Within r²SCAN+U, AgMnIO₆ (space group #149) is found to have a volume of 12.6 Å³ per atom. SrCuSb (space group P63/mmc) was studied in r²SCAN+rVV10, where its volume equals 25.7 Å³ per atom.